DFT results

At the vdW-DF2 level, the (100) surface of CsCu5Se3 (Pmma) (5.0 Å film) (remark: doubtful: it includes the strain energy of another functional's geometry) shows a surface formation energy of 0.38 J/m2.